Computed values

r²SCAN on r²SCAN+rVV10 geometries run on 0.25 ML O(hcp)/Ru(0001)-(2×2), surface Ru atom (bonded to H and 9 Ru; 1.2 Å below the adsorbate-free surface's top heavy atom; one of 3 alike) beside intact adsorbed GaEt3, θ = 0.99 nm⁻² (remark: at best metastable, as a reacted form is lower) finished: atoms-in-molecules (AIM) charge on Ru in the ground state = 0.02 e, final-state Bader charge of Ru, including the core-hole charge = -0.26 e
r²SCAN on r²SCAN+rVV10 geometries run on pristine RuAl(110), surface Ru atom (bonded to 6 Al and 4 Ru, and to S of the adsorbate; 0.1 Å above the adsorbate-free surface's top heavy atom) beside reacted BuSH (split into C4H9S (on Ru) and H (on Ru)), θ = 1.00 nm⁻² (remark: other products may be lower) finished: atoms-in-molecules (AIM) charge on Ru in the ground state = -1.50 e, final-state Bader charge of Ru, including the core-hole charge = -1.39 e